Computed values

## hydroxylated (101) surface of α-cristobalite SiO2, 4.9 OH nm⁻², all single silanols, reaction O-Sb(OEt)2* + H → O-Sb(OEt)* + EtOH (ligand's removal by a hydrogen atom; following O-H* + Sb(OEt)3 → O-Sb(OEt)2* + EtOH; the grafted Sb is bonded to one O of the surface), 1.63 nm² cell
transition-state theory on ωB97M-V//r²SCAN+rVV10 results
remark: not checked against measurements; a lower path may exist
log10 of the rate in s⁻¹ per unoccupied site for gas-phase reactant at 1 Torr crossing the barrier at 100 °C: -5.2
log10 of the rate in s⁻¹ per unoccupied site for gas-phase reactant at 1 Torr crossing the barrier at 200 °C: -3.1
log10 of the rate in s⁻¹ per unoccupied site for gas-phase reactant at 1 Torr crossing the barrier at 300 °C: -1.7
log10 of the rate in s⁻¹ per unoccupied site for gas-phase reactant at 1 Torr crossing the barrier at 400 °C: -0.8

## Mo(CH2CHCHCH2)3 adsorbed on Mo(110)
detailed balance with unit sticking on RPBE//rev-vdW-DF2 results
remark: the same calculation in rev-vdW-DF2 missed its lab check on binding energies; some starts fell apart, so it may be short-lived
log10 of the thermal desorption rate constant k_des in s⁻¹ at 200 °C: -21.0
log10 of the thermal desorption rate constant k_des in s⁻¹ at 300 °C: -13.9
log10 of the thermal desorption rate constant k_des in s⁻¹ at 400 °C: -9.0

## TaB2 [P6/mmm], Nb on Ta's site
optB86b-vdW on r²SCAN geometries results
remark: not checked against measurements
solution energy of Nb relative to bulk Nb and bulk Ta: -0.28 eV

## Mn substituted on the Al sublattice at the Al-terminated θ-CuAl2(001) ‖ O-terminated α-quartz SiO2(0001) coincidence interface, one solute atom per 1.08 nm², matched at 3:5 surface cells, rotated by 15°, SiO2 strained by 3.5% and -0.4%
PBEsol results
remark: not checked against measurements; an idealized interface, with no sites tried inside the SiO2; the partner has distorted
energy of the solute at its most stable segregation site minus that on a substitutional site in bulk CuAl2: -0.11 eV

## monoclinic HfO2 [P21/c], In_Hf-Mg_Hf complex, in its lowest form at each charge
HSE06 results
remark: not checked against measurements
lowest eigenvalue of the elastic dipole tensor in charge state -1, with the Fermi level at the VBM (positive for lattice expansion): -4.0 eV
intermediate principal value of the elastic dipole tensor (positive = expansive) for charge state -1, Fermi level at the VBM: 1.4 eV
highest elastic dipole principal value for the defect with charge -1, Fermi level at the top of the valence band (expansion positive): 10.2 eV

## elementary step Rh(acac)3* → Rh(acac)2* + acac* on Rh(211) with 0.6 CH3 nm⁻² preadsorbed, 1.78 nm² cell, acac: acetylacetonate
optB88-vdW//rev-vdW-DF2 results
remark: the same calculation in rev-vdW-DF2 missed its lab check on clean surfaces' barriers; any barrier to entering the layer is left out; DFT didn't follow the whole path
E_TS − E(gas-phase reactant): -2.06 eV

## (2×1)-reconstructed Si(100) surface with each dimer atom capped by one Cl, S atom (in F2S, which has no bond to the surface; bonded to 2 F) of reacted SF4 (split into F2S (with no bond to the surface) and 2 × F (on Si)), coverage 0.85 per nm²
r²SCAN ΔSCF on r²SCAN+rVV10 geometries results
remark: not checked against measurements; other products may be lower
S 2p3/2 CLS in the initial-state approximation, relative to S bonded to 4 F in an isolated SF4 molecule: -3.88 eV

## hydroxylated wurtzite ZnO(10-10) slab with surface densities of 3.0 terminal OH, 3.0 bridging OH and 3.0 H2O per nm², surface O atom (bonded to H and Zn, and to Mg of the adsorbate; accepting an H bond from O; 0.1 Å below the adsorbate-free surface's top heavy atom) beside the adsorbed product of the step O-H* + MgCp2 → O-Mg(C5H5)* + CpH, coverage 0.75 per nm²
r²SCAN ΔSCF on r²SCAN+rVV10 geometries results
remark: its lab check passed, but had no case like this; the product may have lower forms
O 1s core-level binding energy (CLBE, from the surface's pre-adsorption vacuum level, aligned to one measured peak): 536.40 eV
E_B(O 1s) − E_B(substrate O 1s): 1.44 eV
ΔBE_initial(O 1s) vs. substrate peak: 0.17 eV
O 1s core-level shift from the substrate line (final-state part only): 1.27 eV

## Cl elimination from adsorbed SiH3Cl to adsorbed SiH3 on Si-terminated TaSi2(10-12) already carrying 9.2 Cl/nm², 1.53 nm² cell
harmonic transition-state theory on RPBE//rev-vdW-DF2 results
remark: the surface itself rearranges; the layer rearranges into a lower form than its reference; the layer has a lower arrangement that the search missed; the barrier may be too high, as the path starts above the reactants' lowest state; counts from the reactant's rearranged layer; the top may be too high, as its layer is in a higher form than the reactant's; may include a further rebuilding of the surface; the layer is metastable; the reactant is unbound in this method, so this means little
lg(k_fwd/s⁻¹) at 200 °C: -32.5
lg(k_fwd/s⁻¹) at 300 °C: -25.0
lg(k_fwd/s⁻¹) at 400 °C: -19.7

## Ga2O3 with an amorphous structure, O atom (bonded to 3 Ga; 3.34 Å from the defect) at interstitial H (charge -1; as a hydroxyl; nearest metals Ga at 2.5 Å, Ga at 2.5 Å, Ga at 2.8 Å, Ga at 2.9 Å and Ga at 3.1 Å)
r2SCAN results
remark: not checked against measurements; a learned potential made the glass; metals trap two of the electrons; without the cell's charged background, about 0.2 eV higher per unit of positive charge; with the core hole its sign may differ
O 1s binding energy shift without final-state effects, relative to the O average in the defect-free film: 0.01 eV
O 1s binding energy shift in the initial-state approximation, relative to the same atom without the defect: -0.12 eV

## lone Pd ad-atom on Ru(10-10)
r²SCAN+rVV10 results
remark: this method missed its lab check on metal adatoms; the slab's magnetism may be an artefact
adatom adsorption energy E_ads (gas-phase atom as zero, negative if bound): -4.666 eV

## TiSi [Pnma], point defect Sn_Ti, rich limits set by the pure elements or spontaneous vacancies, ignoring other compounds
PBEsol on r²SCAN geometries results
remark: not checked against measurements
defect formation energy of dissolved Sn, Ti-rich chemical potentials, bulk Sn reference: 4.61 eV
defect formation energy of dissolved Sn, Si-rich chemical potentials, bulk Sn reference: 2.90 eV

## hydroxylated α-phase Al2O3 (1-102) bearing 4.1/nm² terminal OH and 4.1/nm² bridging OH, ordered monolayer of the aminosilane C14H16F17NSi (O-H* + R-SiMe2(NMe2) → O-SiMe2R* + HNMe2, R = 1H,1H,2H,2H-perfluorodecyl), 2.74 molecules per nm², 2 per cell
r²SCAN+rVV10 on rev-vdW-DF2 geometries results
remark: this kind of calculation missed its lab check; such changes were mostly too negative
work function shift relative to the uncoated surface, from the vacuum potential step in the absence of band bending: 1.02 eV

## AlH3(N(CH3)3) adsorbed on Al-terminated θ-CuAl2(001) precovered with 2.2 hfac per nm², 1.83 nm² cell, hfac: hexafluoroacetylacetonate
rev-vdW-DF2 results
remark: this method missed its lab check on clean surfaces; the surface itself rearranges; the layer rearranges into a lower form than its reference; the layer has a lower arrangement that the search missed; the search may have missed a lower arrangement of the layer; the clean surface's cell may differ in width
shift in adsorption energy vs. the clean surface (positive if weaker): -0.27 eV

## SiBr2Cl* → SiBrCl* + Br* on the Sc/Si-terminated ScSi(010) surface (lattice constants c < a < b)
rev-vdW-DF2 results
remark: not checked against measurements
energy change of the surface reaction, each species adsorbed on its own: -1.29 eV

## amorphous 2:3:1 indium-gallium-zinc oxide, O atom (bonded to 1 In, 1 Ga and 1 Zn; 3.57 Å from the defect) at interstitial H (charge +1; as a hydroxyl; nearest metals Ga at 2.5 Å, In at 2.6 Å, In at 2.6 Å, In at 2.8 Å and Zn at 3.2 Å)
r2SCAN results
remark: such values missed their lab check; a learned potential made the glass; includes a lasting rearrangement of the glass; the sign means little, as η is near 1
¹⁷O NMR quadrupolar coupling parameter C_Q: -5.57 MHz
asymmetry parameter of the nuclear quadrupole interaction: 0.96